With DFT (r2SCAN), we obtain for GaAl2Sb3 (Cc) an electronic permittivity by r2SCAN of 11.46.
Calculations on Co3Pd4 (C2/m) with DFT (r2SCAN) yield a shear modulus of 63 GPa and a Young's modulus of 169 GPa.
With r²SCAN+rVV10, we obtain for ZrS3 (P21/m) an exfoliation energy of 20.4 meV/Å².
With DFT (r2SCAN), we obtain for Ba7SrAl16O32 (P1) a formation energy of -3.32 eV/atom.
Calculations on Ti3N2 (Immm) with DFT (r2SCAN) yield a formation energy of -1.67 eV/atom.
Calculations on the (1 1 -1) face of Ag3VO4 (C2/c) with band alignment (HSE06, as a correction to r²SCAN) (remark: about 0.6 eV more on a face of like energy) yield a barrier for electrons from cubic SiC by HSE06 of 0.11 eV.
Calculations on PbMg15Te8S8 (C2) with a fit to the RPA's screening (on r²SCAN's bands) yield an inverse range of the screening of 1.14 Å⁻¹.
Calculations on the (100) surface of Y3GaO (Pnma) with DFT (r2SCAN) yield an adsorption energy of whole H2 in r2SCAN of -0.17 eV.
With DFT (r2SCAN), we obtain for KU3O9 (P6/mmm) a capacity on filling it with Li of 30 mAh/g.
With r²SCANh, we obtain for RhAl15Bi8As8 (C2) a density of 5.42 g/cm³ and an energy above competing phases of 172 meV/atom.
With r²SCAN+rVV10, we obtain for the (1 0 0) face of K2Sn2S3 (I213) (remark: perhaps lowered by a distortion) a surface energy of 0.44 J/m2.
With DFT (r2SCAN), we obtain for the (111) surface of Pd2Ge (I4/mmm) a work function of 4.69 eV.